Calculated properties

With the mean of r²SCAN and BEEF-vdW, we obtain for O2 on (0001)-oriented osmium with an oxygen adlayer of 3/4 monolayer (remark: may be unconverged) a surface work function φ prior to O2 adsorption of 6.20 eV.

Calculations on O2 on a monolayer of Re on W(110) at -4.8% strain, with oxygen at 3/4 ML with BEEF-vdW (Quantum ESPRESSO) (remark: may be unconverged) yield a surface work function φ prior to O2 adsorption of 6.49 eV.